Hf2VN3 (space group P-3m1) | GGA-PBEsol (remark: doubtful; without LO-TO splitting) | maximum zone-center phonon frequency (no LO-TO splitting): 568 cm^-1
Ni8Sn2Sb (space group Immm), (001) facet, d_slab = 5.5 Å | HSE (remark: doubtful: it includes the strain energy of another functional's geometry) | surface energy: 1.79 J/m^2
Hf3GaN (space group Cmcm), (110) facet, d_slab = 12.7 Å | HSE | theoretical band gap E_g: 0.00 eV
CsThS2F (space group P21/m) | SOGGA | volume per atom: 30.5 Å3/atom
Rb4IrO4 (space group I4/m) | GGA-PBEsol (remark: not the ground state) | total magnetic moment per atom: 0.33 Bohr magnetons per atom
Sr2Ca2SbBiO (space group I4mm), (100) facet, d_slab = 9.5 Å | GGA-PBEsol | ionisation energy: 2.70 eV
Sc4CuAg3O8 (space group R-3m) | HSE | formation energy referenced to the R-3m phases of ScCuO2 and ScAgO2: 11.21 meV atom⁻¹
CoNi2Al2 (space group I4/mmm) | MACE-MPA-0 (machine-learned potential) | min. optical phonon freq. at Γ (imag. as negative): 148.8 cm^-1
Ti4IrCu (space group P4/mmm), (110) facet, d_slab = 4.2 Å | LDA | WF: 3.78 eV
Zr3NiCu2Al3 (space group P-62m), (10-10) facet, d_slab = 22.5 Å | HSE (remark: doubtful: it includes the strain energy of another functional's geometry) | surface energy: 2.11 J/m^2
copper germanide (space group I4/mmm), (100) facet, d_slab = 7.3 Å | GGA-PBEsol | WF: 4.61 eV [experiment: Cu3Ge (ε1 (orthorhombic), Pmmn): work function = 4.47 eV (film, epitaxial on c-plane sapphire, twinned, average over surface, KPFM)]
γ2-Cr5Al8 | GGA-PBEsol | density of states N(E) averaged over approximately E_F ± 0.4 eV: 0.841 states/eV per atom | spin polarisation in the vicinity of the Fermi level: 0.08 % | highest spin moment of any atom: 0.812 μB